Computed values

1. single cobalt adatom on copper (111) subjected to 1.5% in-plane biaxial compression: RPBE (remark: the same calculation in r2SCAN+rVV10 missed its lab check on metal adatoms) adsorption energy from the free atom (negative if bound) -2.351 eV
2. single ruthenium adatom on W(110) whose surface layer is a quarter Zr: DFT-PBEsol (remark: the same calculation in r2SCAN+rVV10 missed its lab check on metal adatoms; the added element's arrangement is assumed) adsorption energy from the free atom (negative if bound) -7.619 eV
3. a single Ti adatom on Ru(0001), with a full layer of H in fcc hollows: r²SCAN+rVV10 (remark: this method missed its lab check on metal adatoms) adsorption energy from the free atom (negative if bound) -4.923 eV
4. a single Zr adatom on Mo(110): RPBE (remark: the same calculation in r2SCAN+rVV10 missed its lab check on metal adatoms) adsorption energy from the free atom (negative if bound) -5.570 eV